First-principles data

DFT-r2SCAN gives CrGe$_{2}$ in I4/mmm a net magnetic moment μ of 0.00 Bohr magnetons per atom.

r2SCAN+D4 predicts that BiAl2Te3 in P-3m1 has a net magnetic moment μ of 0.00 Bohr magnetons per atom.

DFT-r2SCAN predicts that KHf$_{4}$(CN$_{2}$)$_{2}$F$_{13}$ in P$\bar{4}$2$_{1}$m has a net magnetic moment μ of 0.00 Bohr magnetons per atom.

DFT-HSE06 gives Hf3N4 in Cmcm a net magnetic moment μ of 0.00 Bohr magnetons per atom.

r2SCAN+rVV10 predicts that Ag$_{7}$CuI$_{8}$ in F$\bar{4}$3m has a net magnetic moment μ of 0.00 Bohr magnetons per atom.

DFT-r2SCAN predicts that LiAlSi2C3 in Cmc21 has a net magnetic moment μ of 0.00 Bohr magnetons per atom.

DFT-r2SCAN predicts that Pt$_{6}$AlSn in Fm$\bar{3}$m has a net magnetic moment μ of 0.00 Bohr magnetons per atom.

r2SCAN+U predicts that Li$_{5}$CuO$_{3}$ in P3m1 has a net magnetic moment μ of 0.00 Bohr magnetons per atom.